| Formula | Space group | System | Functional | Result |
|---|---|---|---|---|
| PdNiPt2Zr4 | #6 | under biaxial strain of -0.8% in the (001) plane | r²SCAN | longest distance from Pt to its first shell of neighbours 2.911 Å; strain normal to the (001) plane 1.267 % |
| D0a Pt3Nb | - | under biaxial strain of -0.5% in the (100) plane | r²SCAN | longest distance from Pt to its first shell of neighbours 2.833 Å; strain normal to the (100) plane 0.430 % |
| Zr2Pt2Te3Se5 | Pm | -0.8% uniaxial strain along [010] | r2SCAN+rVV10 | longest distance from Pt to its first shell of neighbours 2.634 Å; mean transverse strain 0.258 % |
| Cu4PtCo3 | #10 | under biaxial strain of -1.6% in the (001) plane | r²SCAN | longest distance from Pt to its first shell of neighbours 2.600 Å; strain normal to the (001) plane 2.538 % |
| Pt3Se4Te2 | #8 | under 3 GPa pressure | r2SCAN+D3(BJ) | longest distance from Pt to its first shell of neighbours 2.634 Å; change in volume -5.241 % |
| Pt3TeSe3S2 | #8 | under biaxial strain of -4.5% in the (010) plane | GGA-PBEsol | longest distance from Pt to its first shell of neighbours 2.610 Å; strain normal to the (010) plane 2.477 % |
| Nb4Ir3Pt | P2/m | at 2.5 GPa | r²SCAN | longest distance from Pt to its first shell of neighbours 2.844 Å; change in volume -0.913 % |
| ordered Cs0.5Rb0.5KPtTe2 | #5 | under biaxial strain of +1% in the (010) plane | HSE | longest distance from Pt to its first shell of neighbours 2.666 Å; strain normal to the (010) plane -0.490 % |
| NiPtFeMn | #47 | under 4.5 GPa pressure | GGA-PBEsol | longest distance from Pt to its first shell of neighbours 2.584 Å; change in volume -2.064 % |
| AlCu2Pt2Co | #42 | under 3 GPa pressure | GGA-PBEsol | longest distance from Pt to its first shell of neighbours 2.905 Å; change in volume -1.598 % |
| Fe6Pt5Ni | Immm | - | GGA-PBEsol | longest distance from Pt to its first shell of neighbours 2.728 Å |
| CrPt4 | P-1 | - | GGA-PBEsol | longest distance from Pt to its first shell of neighbours 2.793 Å |
| Bi3PtNi | #11 | under 4 GPa pressure | r²SCAN | longest distance from Pt to its first shell of neighbours 3.007 Å; change in volume -5.044 % |
| NiPt2Mn3Fe2 | #25 | under biaxial strain of -1.5% in the (001) plane | GGA-PBEsol | longest distance from Pt to its first shell of neighbours 3.067 Å; strain normal to the (001) plane 2.503 % |
| AlPtCoTi | #51 | uniaxial [010] strain of -0.75% | r²SCAN | longest distance from Pt to its first shell of neighbours 2.892 Å; mean transverse strain 0.297 % |
| Co3Pt2Cu | C2/m | -2.25% biaxial strain in the (001) plane | r²SCAN | longest distance from Pt to its first shell of neighbours 2.839 Å; strain normal to the (001) plane 2.610 % |
| Cu4Ag3Pt | #25 | under biaxial strain of +1.5% in the (010) plane | r²SCAN | longest distance from Pt to its first shell of neighbours 2.835 Å; strain normal to the (010) plane -2.067 % |
| NiPt | #59 | - | GGA-PBEsol | longest distance from Pt to its first shell of neighbours 2.740 Å |
| Pt5Pd | #12 | uniaxial [010] strain of -0.75% | r²SCAN | longest distance from Pt to its first shell of neighbours 2.813 Å; mean transverse strain 0.286 % |
| PtZrS4 | #10 | uniaxial [001] strain of -0.5% | r2SCAN+D3(BJ) | longest distance from Pt to its first shell of neighbours 2.436 Å; mean transverse strain 0.105 % |
| PtSi4 | Ccce | at 2.5 GPa | r²SCAN | longest distance from Pt to its first shell of neighbours 2.504 Å; change in volume -1.661 % |
| B19 PtTi | - | uniaxial [010] strain of +4.5% | r²SCAN | longest distance from Pt to its first shell of neighbours 2.910 Å; mean transverse strain -1.124 % |